DFT results

r²SCAN with HSE06's shift gives a-Te0.37Se0.32Si0.31 (remark: a learned potential made the glass; this method failed a lab check: Tauc gap, between like materials) a computed Tauc band gap of 1.53 eV.
r2SCAN meta-GGA gives a-Sb0.3Ge0.29Te0.22S0.19 (remark: a learned potential made the glass) a static dielectric constant of 28.0.
r²SCAN with HSE06's shift gives amorphous Ge35Te40S25 (remark: a learned potential made the glass; this method failed a lab check: Tauc gap, between like materials) a computed Tauc band gap of 0.660 eV.
r²SCAN+rVV10 gives a-Si-N-C (34 at.% N and 20 at.% C, balance Si, density 2.736 g/cm³) (remark: a learned potential made the glass) a Young's modulus of elasticity of 248 GPa, an average bond length of 1.844 Å, an energy of formation ΔEf of -0.528 eV/atom and a pressure (p) of -11 GPa.
r²SCAN with HSE06's shift gives a-Al0.61B0.39O1.5 (remark: a learned potential made the glass) a computed Tauc band gap of 6.30 eV and a n at 633 nm of 1.606.
r²SCAN with HSE06's shift predicts that amorphous As45Se33Te17S5 (remark: a learned potential made the glass; this method failed a lab check: Tauc gap, between like materials) has a computed Tauc band gap of 1.26 eV.
r²SCAN+rVV10 predicts that amorphous In69Sn19W7Mg5 oxide (remark: a learned potential made the glass) has a density of 6.638 g cm⁻³, a Young's modulus of elasticity of 102 GPa, a mean cation coordination number of 5.61, an average bond length of 2.109 Å and an energy of formation ΔEf of -1.86 eV/atom.
r2SCAN meta-GGA gives a-Al0.86Hf0.14O1.57 (remark: a learned potential made the glass) a static dielectric constant of 9.92.
r²SCAN+rVV10 predicts that a-Si0.59Zr0.24Ge0.17O2 (remark: a learned potential made the glass) has a density of 3.089 g cm⁻³, a Young's modulus of elasticity of 66.7 GPa, a mean cation coordination number of 4.35, an average bond length of 1.766 Å and an energy of formation ΔEf of -2.89 eV/atom.
r2SCAN meta-GGA predicts that a-Sn0.59Zn0.41Ox (remark: a learned potential made the glass) has a static dielectric constant of 14.9.
r2SCAN meta-GGA predicts that a-Si0.87Al0.13O1.94 (remark: a learned potential made the glass) has a static dielectric constant of 4.14.
r2SCAN meta-GGA gives amorphous silicon lanthanum zirconium oxynitride (La/(Si+La+Zr) = 0.2, Zr/(Si+La+Zr) = 0.13, N/(N+O) = 0.35) (remark: a learned potential made the glass) a static dielectric constant of 12.5.
r²SCAN with HSE06's shift gives amorphous Si81B19 oxynitride with 73% N (remark: a learned potential made the glass) a computed Tauc band gap of 4.83 eV and a n at 633 nm of 1.881.
r2SCAN meta-GGA predicts that amorphous silicon tantalum aluminum oxynitride (Ta/(Si+Ta+Al) = 0.34, Al/(Si+Ta+Al) = 0.05, N/(N+O) = 0.31) (remark: a learned potential made the glass) has a per-atom formation energy of -2.256 eV/atom.
r²SCAN with HSE06's shift gives amorphous Ti38Nb29Si17Al16 oxide (remark: a learned potential made the glass) a computed Tauc band gap of 4.17 eV and a n at 633 nm of 2.060.
r2SCAN meta-GGA gives amorphous Sn77Ga12Si11 oxide (remark: a learned potential made the glass) a static dielectric constant of 13.3.